compound; space group; system; method; remark; result
NbWO5; I4mm; -; DFT-PBEsol; -; N(E) within ~0.2 eV of EF 0.272 states/eV per atom
Pb2SeTe; P4mm; -; GFN1-xTB (tight binding); -; mean atomic volume 28.9 A^3/atom
CuInSe2; R3m; -2.25% biaxial strain in the (10-10) plane, other dimensions held; DFT-PBE; -; "N(E) within ~0.2 eV of EF 0.122 states/eV per atom; strain-induced change in total energy 9.806 meV atom⁻¹; ⟨σ∥⟩ (tension positive) -2.813 GPa"
NaAu3S2; C2/m; -; DFT-r2SCAN; -; mean atomic volume 23.3 A^3/atom
SiGe5N8; Pm, No. 6; +0.75% isotropic strain within the (010) plane; DFT (LDA); -; calculated lowest direct bandgap 2.517 eV
K2IBr; P4/mmm, No. 123; -; GW (G0W0 from PBEsol); -; calculated VBM–CBM gap 5.15 eV
Ti2Sn2SSe7; P3m1, No. 156; -; HSEsol; doubtful: the step to a band edge, which was taken from another method's bands, may not hold here; calculated lowest direct bandgap 0.717 eV
Lu2YSc3O9; P3m1; -; DFT-HSE06; -; calculated VBM–CBM gap 5.13 eV
Bi3N5; Imm2, No. 44; -; PET-OMat-S (machine-learned potential); -; lowest ω_opt(Γ) (< 0 if imaginary) 66.57 cm^-1
NaH2AlCO5; Imma, No. 74; [001] axis strained uniaxially by +2%; DFT-PBEsol; -; "strain-induced change in total energy 0.768 meV atom⁻¹; tension-positive uniaxial stress 1.379 GPa"
SnSi6C7; R3m, No. 160; -; PET-MAD-S 1.6+D3(BJ) (machine-learned potential); -; mean atomic volume 11.0 A^3/atom
alpha-aluminium oxide; -; -; DFT-PBEsol; doubtful; direction-averaged hole mass mh (harmonic mean) 1.211 m_0